First-principles data

[DFT (PBEsol)] monoclinic Be8PO7 (Cc, monoclinic), middle pair (remark: doubtful: the cell, or its vacuum, may be too small for this result): pair association energy (negative favors association) = -1.267 eV
[HSE06 hybrid DFT] 3R-AgGaO2, H-on-O substitution, 1 out of 14: calculated widest gap in the density of states around E_F = 2.268 eV, calculated gap between the highest occupied and lowest unoccupied levels = 0.000 eV [expt.: undoped AgGaO2 (α, delafossite, R-3m): band gap 2.38 eV]
[r2SCAN meta-GGA] monoclinic FeAsSe(110) slab (P21/c, monoclinic), slab thickness = 11.8 Å (remark: doubtful): surface formation energy = 1.11 J m-2
[HSE06 hybrid DFT] Pt2Si (I4/mmm), Zn substituting for Pt, 3.12% Zn: density of states N(E) averaged over approximately E_F ± 0.4 eV = 0.237 states/eV per atom
[TM] monoclinic Fe-Pt-Pd compound Fe4Pt3Pd2(001) slab (C2/m, monoclinic), slab thickness = 15.3 Å (remark: doubtful: it includes the strain energy of another functional's geometry): surface formation energy = 2.64 J m-2
[r2SCAN meta-GGA] orthorhombic barium titanium tin oxide (Ba2TiSnO6) (Amm2, orthorhombic), La-on-Ba substitution, 1 out of 6: substitution energy = -0.47 eV
[DFT (PBEsol)] orthorhombic Sc3Se2S(100) slab (Immm, orthorhombic), slab thickness = 5.6 Å: vacuum work function = 3.08 eV
[v2-sregTM] orthorhombic Au-Ag compound AuAg(100) slab (Pmma, orthorhombic), slab thickness = 11.9 Å: density of states N(E) averaged over approximately E_F ± 0.2 eV = 0.300 states/eV per atom
[HSE06 hybrid DFT] rhombohedral francium lutetium sulfide (FrLuS2) (R-3m, rhombohedral), (11-20)-oriented surface, slab thickness = 6.0 Å: calculated energy gap = 2.52 eV
[SG4] triclinic Ge4C (P-1, triclinic): density of states N(E) averaged over approximately E_F ± 0.4 eV = 0.083 states/eV per atom
[DFT (PBEsol)] monoclinic cadmium mercury zinc selenide (Cd4HgZn3Se8) (Cm, monoclinic): calculated widest gap in the density of states around E_F = 0.324 eV, calculated gap between the highest occupied and lowest unoccupied levels = 0.324 eV
[HSE06 hybrid DFT] Sn3GeS4Se4, two-dimensional crystal: electron affinity (EA) = 5.27 eV